DFT results

AlIn₃Sb₂As₂ (R3m), ε_biax = +2.4% in the (0001) plane, all other strains zero; MACE-MPA-0 (machine-learned potential); lowest optical-branch frequency at the BZ center (negative for an imaginary mode) 31.57 1/cm
ZrSnSe₃Te (P3m1); rVV10; lowest optical-branch frequency at the BZ center (negative for an imaginary mode) 22.84 1/cm